Computed values

crystal & symmetry & case & method & WF [eV] \\
\hline
Ga$_{4}$Au$_{2}$Sr$_{3}$(010) surface & C2/m, No. 12 & 4.5 Å slab & HSE06 & 2.72 \\